With r²SCAN+rVV10, we obtain for layered hexagonal (held flat) Zn0.67Mg0.33O with Zr on 4.17% of the cation sites and compensating vacancies on 4.17% of the cation sites (stress-free, one quasi-random Zn28Mg16Zr2O48 cell) an effective coordination number of Zn of 4.5, an average bond distance of Zn to its bonded neighbors of 2.030 Å, an effective coordination number of Mg of 4.6, an average bond distance of Mg to its bonded neighbors of 2.022 Å, an effective coordination number of Zr of 4.7 and an average bond distance of Zr to its bonded neighbors of 2.026 Å.